Q: What does r2SCAN+rVV10 give for the band of the symmetric Si-H stretch of SiH2 bonded to Cl and Si (one mode per cell) at the reacting site after the step SiH2Cl2(g) → SiH2Cl* + Cl* (at two neighbouring top atoms (bare Si and bare Si)) on otherwise H-covered Si(111) (1.2 nm² cell) (remark: the product may have lower forms)?
A: The ν̃_harm is 2206 cm-1, the anharmonicity-corrected wavenumber (Morse model) is 2128 cm-1 and the harmonic band position after H → D exchange is 1579 cm-1.

Task: estimate the r2SCAN+rVV10 result for the band of the skeletal bend at CH bonded to two C and Hf (the 2nd highest in wavenumber of 3 such; 2 modes per cell) at the reacting site after the step O-H* + Hf(MeCp)2Me(OMe) → O-Hf(MeCp)2Me* + MeOH on hydroxylated α-cristobalite SiO<sub>2</sub>(101) (single silanols, 4.9 OH/nm²) (in-plane cell area of 1.6 nm²) (remark: such values missed their lab check in r2SCAN+rVV10; the product may have lower forms).
Answer: harmonic vibrational frequency (intensity-weighted average) 625 cm-1 and harmonic band position after H → D exchange 551 cm-1

Q: What does PBEsol at r2SCAN's lattice give for P on Si's site next to a vacancy of Si in ZrSiO4 (I41/amd) (charge -3, Cs symmetry, local vibrational mode: the only one) (remark: its lab check passed, but had no case like this; may lie within the host's longitudinal optical band)?
A: The ν<sub>harm</sub> is 1114 cm-1.

Q: What does DFT-PBEsol give for the band of the antisymmetric N-C stretch of CH3 bonded to N (2 modes per cell) at the reacting site before the step N-Hf(NH2)(NMe2)2* + NH3 → N-Hf(NH2)2(NMe2)* + HNMe2 (earlier: Hf(NMe2)4 binds at N-H and loses NMe2 as HNMe2, then NH3 replaces the grafted group's NMe2 with NH2, releasing HNMe2) on β-Si3N4(0001) with 6.0 NH2 and 6.0 NH per nm² (1.5 nm² cell) (remark: such values missed their lab check in r2SCAN+rVV10)?
A: The harmonic vibrational frequency (intensity-weighted average) is 1176 cm-1.